Calculated properties

RuWO5 (space group I4mm) by PBEsol => lattice constant a 5.212 Å, lattice constant c 8.657 Å, density 5.153 g/cm³, mean distance to the nearest neighbour 1.846 Å, shortest distance from W to its first shell of neighbours 1.794 Å, longest distance from W to its first shell of neighbours 1.864 Å
SiGe (space group Cm) by PBE => lattice constant a 13.17 Å, lattice constant b 3.970 Å, lattice constant c 9.716 Å, density 3.785 g/cm³, mean distance to the nearest neighbour 2.407 Å, β of the conventional cell 119.5 °
TaBiSr2O6 (space group P4/mmm) by LDA => lattice constant a 4.191 Å, lattice constant c 8.385 Å, density 7.453 g/cm³, mean distance to the nearest neighbour 2.212 Å
NaBa4CrO6 (space group Cmcm) by PBE+U => lattice constant a 13.96 Å, lattice constant b 5.668 Å, lattice constant c 11.48 Å
Sb4Al2P3As3 (space group P3m1), at 3 GPa by PBE+D3(BJ) => lattice constant a 3.790 Å, lattice constant c 24.29 Å, density 4.718 g/cm³, mean distance to the nearest neighbour 2.505 Å, shortest distance from Sb to its first shell of neighbours 2.595 Å, longest distance from Sb to its first shell of neighbours 2.680 Å
Si5Ge3 (space group P-43m), under 0.5 GPa pressure by PBEsol => lattice constant a 5.501 Å, density 3.574 g/cm³, mean distance to the nearest neighbour 2.370 Å, shortest distance from Si to its first shell of neighbours 2.358 Å, longest distance from Si to its first shell of neighbours 2.390 Å, change in volume -0.570 %
Al2AsSb (space group P-4m2) by PBEsol => lattice constant a 4.190 Å, lattice constant c 5.926 Å, density 4.001 g/cm³, mean distance to the nearest neighbour 2.535 Å
MnPdMgO4 (space group Imma) by PBE+U => lattice constant a 6.065 Å, lattice constant b 6.190 Å, lattice constant c 8.675 Å
Zn4Mg3O7 (space group R3m) by PBE => lattice constant a 3.268 Å, lattice constant c 55.93 Å, density 4.300 g/cm³, mean distance to the nearest neighbour 1.997 Å
Si4C3Ge (space group P3m1) by rev-vdW-DF2 => lattice constant a 3.046 Å, lattice constant c 13.33 Å, density 3.427 g/cm³, mean distance to the nearest neighbour 1.957 Å
GeC3O8 (space group C2), +4.5% biaxial strain in the (001) plane by r2SCAN => lattice constant a 6.186 Å, lattice constant b 6.172 Å, lattice constant c 5.894 Å, density 3.492 g/cm³, mean distance to the nearest neighbour 1.397 Å, shortest distance from C to its first shell of neighbours 1.359 Å
SnGeO4 (space group Cmmm), uniaxial strain ε = +0.75% along [010] by PBE => lattice constant a 6.535 Å, lattice constant b 6.695 Å, lattice constant c 3.080 Å, density 6.294 g/cm³, mean distance to the nearest neighbour 1.954 Å, shortest distance from O to its first shell of neighbours 1.913 Å